When rhombohedral Al$_7$P$_4$Sb$_3$ in R3 (under biaxial strain of -3% in the (11$\bar{2}$0) plane) is calculated with SG4, the conduction-band effective mass is 0.30 m₀.
When trigonal In$_3$AlP$_3$As in P3m1 is calculated with DFT (PBEsol), the conduction-band effective mass is 0.07 m₀.
We ran LAK on SrMg3PbN4 in Cm and found that its conduction-band effective mass is 0.20 m₀.
We ran TASK on pyrite-type GeN2 in Pa-3 (-3% uniaxial strain along [111]) (remark: doubtful) and found that its conduction-band effective mass is 0.52 m₀.
We ran mTASK on trigonal ZrMo$_2$S$_8$ in P$\bar{3}$m1 and found that its conduction-band effective mass is 0.64 m₀.
We ran r2SCAN+D3(BJ) on triclinic C$_{32}$H$_{30}$O$_8$S$_2$ in P$\bar{1}$ (1 GPa) (remark: doubtful: the k-points may have missed a band edge, or a crossing of bands) and found that its conduction-band effective mass is 3.96 m₀.
We ran hybrid DFT (HSE06) on cubic RbKZnTe in F$\bar{4}$3m (lattice parameters set to RbKHgTe values) and found that its conduction-band effective mass is 0.38 m₀.
When rhombohedral Cd$_5$Zn$_2$S$_6$Se in R3m is calculated with AK13, the conduction-band effective mass is 0.27 m₀.
When rhombohedral Be$_2$Zn$_2$STe$_3$ in R3m is calculated with DFT (PBEsol), the conduction-band effective mass is 0.18 m₀.
We ran DFT (r2SCAN) on coesite (silica) in C2/c (uniaxial [001] strain of -2.4%) and found that its conduction-band effective mass is 0.47 m₀. Experimentally, SiO2 (amorphous) has an electron mass of 0.5 m_e (film, tunnelling effective mass, thermally grown thin oxide, Fowler-Nordheim tunnelling).
We ran r2SCAN+D3(BJ) on triclinic C$_9$H$_9$NO$_2$ in P$\bar{1}$ (+2.4% biaxial strain in (001), no Poisson relaxation) and found that its conduction-band effective mass is 1.56 m₀.
We ran GLLB-SC on Ta2Se5 in Pmmn and found that its conduction-band effective mass is 0.81 m₀.
When tetragonal Mg$_2$SnO$_4$ (magnesium orthostannate) in I$\bar{4}$2d is calculated with DFT (r2SCAN), the conduction-band effective mass is 0.34 m₀.
We ran TASK on CsICl6 in R-3 (remark: doubtful) and found that its conduction-band effective mass is 1.89 m₀.
When In2Ga3Al3As8 in P3m1 is calculated with hybrid DFT (HSE06), the conduction-band effective mass is 0.09 m₀.
We ran DFT (LDA) on orthorhombic ZrS$_3$ (zirconium trisulfide) in Cmcm (uniaxial [001] strain of +0.5%) and found that its conduction-band effective mass is 0.70 m₀.